formula & symmetry & case & functional & remark & result \\
\hline
NaK2I3 & C2/m & - & DFT (PBEsol) & - & ⟨ε∞⟩ 3.120; direction-averaged n(0) 1.766 \\
Sc3SeS2 & Immm & - & DFT (PBEsol) & - & Debye temperature from elastic constants 448.0 K \\
A15 V3Sn & - & (001) in-plane biaxial strain of +1%, no out-of-plane cell relaxation & DFT-LDA & - & average DOS within approximately ±0.2 eV of the Fermi level 1.596 states/eV per atom; energy difference ΔE with respect to the unstrained lattice 2.825 meV atom⁻¹; average in-plane stress (tensile positive) 3.438 GPa \\
Sc3YAlN5 & I4mm & - & DFT-LDA & - & E_f -2.07 eV atom⁻¹ \\
Pb2HgSn3Se6 & C2/m & -3% uniaxial strain along [010], other dimensions held & PET-MAD-S 1.6 (machine-learned potential) & without LO-TO splitting & highest-frequency Γ mode without LO–TO splitting 185 1/cm \\
NaBaLaBr6 (sodium barium lanthanum bromide) & P3 & - & WC & - & calculated min. direct gap 3.098 eV \\
WMoSi2C4 & P3m1 & +2% uniaxial strain along [0001] & HISS & - & volume 11.3 A^3/atom \\
TaPt intermetallic & P4/mmm & - & WC & - & average DOS within approximately ±0.2 eV of the Fermi level 0.554 states/eV per atom; ⟨vF⟩ 6.470 10⁵ m/s \\
CdZnAl2In2O8 & Cm & - & hybrid DFT (HSE06) & - & average bond length from In to its 4 closest atoms 2.132 angstrom; average bond length from Al to its 4 closest atoms 1.895 angstrom \\
YCd2SbO6 & R3 & - & hybrid DFT (HSE06) & - & calculated min. direct gap 3.505 eV \\
Zr2PbGeS6Se2 & Cm & - & r²SCAN+D3(BJ) & - & minimum optical phonon frequency ω_min at the Γ point (imaginary modes negative) 31.05 1/cm \\
BiTeF & P3m1 & uniaxial strain ε = -0.8% along [11-20] & rVV10 & doubtful: it relaxed to a cell whose proportions differ from the given one's by over 8%; without LO-TO splitting & highest-frequency Γ mode without LO–TO splitting 166 1/cm \\